Simulation summary

rhombohedral LiNbO3 [R3c, rhombohedral], LiNbO3-type, (0001)[2-1-10] shear, other stress components relaxed by r2SCAN → shear modulus G at small strain 59 GPa
cubic MgO [Fm-3m, cubic], fully relaxed (001)[110] shear deformation by r2SCAN → shear modulus G at small strain 159 GPa
tetragonal MoSi2 [I4/mmm, tetragonal], C11b-type, sheared along [100] on the (001) plane, remaining stresses relaxed to zero by r2SCAN → shear modulus G at small strain 213 GPa
cubic Nb [Im-3m, cubic], fully relaxed (123)[-1-11] shear deformation by r2SCAN → shear modulus G at small strain 24.2 GPa
hexagonal CSi [P6_3mc, hexagonal], polytype 4H, shear plane (11-22), shear direction [-1-123], other σij = 0 by r2SCAN → shear modulus G at small strain 191 GPa
cubic CeO2 [Fm-3m, cubic], C1 fluorite lattice, fully relaxed shear along [11-2] on the (111) plane by r2SCAN → shear modulus G at small strain 89 GPa
cubic Pd [Fm-3m, cubic], fully relaxed (111)[1-10] shear deformation by r2SCAN (remark: a lower, probably false magnetic state was set aside) → shear modulus G at small strain 28.6 GPa
cubic Ta [Im-3m, cubic], fully relaxed (110)[001] shear deformation by r2SCAN → shear modulus G at small strain 73 GPa
cubic Ni [Fm-3m, cubic], fully relaxed (110)[1-10] shear deformation by PBEsol → shear modulus G at small strain 68 GPa
cubic AsB [F-43m, cubic], fully relaxed (111)[-1-12] shear deformation by r2SCAN → shear modulus G at small strain 123 GPa
cubic W [Im-3m, cubic], fully relaxed (112)[-1-11] shear deformation by r2SCAN → shear modulus G at small strain 173 GPa
orthorhombic NiSi [Pnma, orthorhombic], MnP prototype, b < a < c setting, pure shear stress on (100) along [010], other strains free to relax by r2SCAN → shear modulus G at small strain 140 GPa